- Cd0.5Zn0.5Se/Hg0.5Cd0.5S0.625Se0.375 interface, pseudomorphic on InP(001): HSE06 with spin–orbit coupling electron barrier from the first layer into the second -0.831 eV, hole barrier from the first layer into the second -0.0537 eV, calculated first layer's gap 1.75 eV, calculated second layer's gap 0.866 eV